DFT results

When V2Nb2Ge3 (R-3m) is calculated with MACE-MPA-0 (machine-learned potential) (remark: without LO-TO splitting), the highest zone-center phonon frequency is 252 cm-1.
When Fe5Pt4Pd (Pmmm) (at 12 GPa) is calculated with AM05, the net magnetic moment is 1.6 μB/atom.